| Crystal | Case | Theory | Remark | Shortest bond from adsorbate Co to surface Si [Å] | Shortest bond from adsorbate Co to surface Co [Å] | Shortest bond from adsorbate N to surface Co [Å] | Shortest bond from adsorbate N to surface Si [Å] | Longest Co-N bond length within the adsorbate [Å] | Longest C-N bond length within the adsorbate [Å] |
|---|---|---|---|---|---|---|---|---|---|
| Co(Me-amd)2 adsorbed on Co/Si-terminated CoSi(100) precovered with 3.8 I per nm² | 1.56 nm² cell, Me-amd: N,N'-dimethylacetamidinate | rev-vdW-DF2 | the search may have missed a lower arrangement of the layer | 2.21 | 2.51 | 1.95 | 1.85 | 2.21 | 1.48 |